Cu₂InGaSeS₃ (P1) was studied in r²SCAN, where its calculated band-gap energy equals 0.66 eV.

CsLa₂AgS₄ (Cmcm) was studied in HSE06, where its calculated band-gap energy equals 2.36 eV.

Within r²SCAN, CuSi (Immm) is found to have a calculated band-gap energy of 0.00 eV.

Within GW (G₀W₀@r2SCAN), In₂AlN₃ (Cmc2₁) (start: r²SCAN) is found to have a calculated band-gap energy of 2.25 eV.

Sr₄SeS₃ (C2/m) was studied in HSE06, where its calculated band-gap energy equals 3.27 eV.

Within r²SCAN, TaMn₂Pt₉ (P4/mmm) is found to have a calculated band-gap energy of 0.00 eV.

Ti6CrCo5 (Cmmm) was studied in r²SCAN, where its calculated band-gap energy equals 0.00 eV.

Ag2AlBSe4 (I-4) was studied in HSE06, where its calculated band-gap energy equals 2.36 eV.

Experimentally, Al2O3 (C2/m) has a band gap of 7.4 eV (θ). θ-Al₂O₃ was studied in HSE06, where its calculated band-gap energy equals 6.60 eV.

Within HSE06, InAsS (Pnma) is found to have a calculated band-gap energy of 1.58 eV.

Within HSE06, stannite-type CuZn₂InSe₄ is found to have a calculated band-gap energy of 1.48 eV.

Dy₂HfS₅ (Pnma) was studied in HSE06 (remark: 4f levels left out), where its calculated band-gap energy equals 2.00 eV.